Within r2SCAN+rVV10, a shorted capacitor of tetragonal (P4mm) BaTiO3 (001) between Pt(001) electrodes (17 cation planes thick, ending in TiO2, fcc Pt strained to fit the film, abrupt single-domain model, with Nb in place of all the outermost cations at its top interface, polarized toward the top interface, reached by spontaneous reversal from the opposite polarity, planes counted from the interface that the polarization points away from) (remark: not checked against measurements) is found to have an average Bader charge of the cations in cation plane 7 of 2.28 e, an average Bader charge of the cations in cation plane 8 of 1.56 e, an average Bader charge of the cations in cation plane 9 of 2.28 e, an average Bader charge of the cations in cation plane 10 of 1.56 e, an average Bader charge of the cations in cation plane 11 of 2.28 e and an average Bader charge of the cations in cation plane 12 of 1.56 e.
Within r2SCAN+rVV10, a shorted capacitor of polar (Pca21) Hf0.5Zr0.5O2 (001) between Si-ended CoSi2(001) electrodes (8 cation planes thick, ordered alloy, fluorite-type CoSi2 strained to fit the film, abrupt single-domain model, polarization counted from cubic fluorite, with 1/2 N added for each outermost cation at its top interface, polarized away from the top interface, planes counted from the interface that the polarization points away from) (remark: not checked against measurements; the electrode is strained by up to 5.1%) is found to have an average Bader charge of the cations in cation plane 7 of 2.66 e and an average Bader charge of the cations in cation plane 8 of 2.29 e.
a short-circuited TiN(111)/Al0.67Sc0.33N(0001)/TiN(111) capacitor with a wurtzite film and Ti-terminated electrodes (8 cation planes thick, ordered alloy with zigzag chains of the rarer cation, rock-salt TiN strained to fit the film, single domain, with In in place of all the outermost cations at its top interface, polarized toward the top interface, planes counted from the interface that the polarization points away from) was studied in r2SCAN+rVV10 (remark: not checked against measurements; the electrode is strained by up to 5.6%; an interface reacted), where its average Bader charge of the cations in cation plane 7 equals 2.05 e and its average Bader charge of the cations in cation plane 8 equals 0.18 e.
Within r2SCAN+rVV10, the Al(001)/PbTiO3(001)/SrRuO3(001) capacitor, listed top to bottom, with SrO-ended SrRuO3 and tetragonal P4mm PbTiO3, in short circuit (17 cation planes thick, ending in TiO2, cubic perovskite SrRuO3 and fcc Al strained to fit the film, abrupt single-domain model, polarized away from the top interface, reached by spontaneous reversal from the opposite polarity, planes counted from the interface that the polarization points away from) (remark: not checked against measurements; an electrode reconstructed) is found to have an average Bader charge of the cations in cation plane 7 of 2.28 e, an average Bader charge of the cations in cation plane 8 of 1.42 e, an average Bader charge of the cations in cation plane 9 of 2.28 e, an average Bader charge of the cations in cation plane 10 of 1.43 e, an average Bader charge of the cations in cation plane 11 of 2.28 e and an average Bader charge of the cations in cation plane 12 of 1.43 e.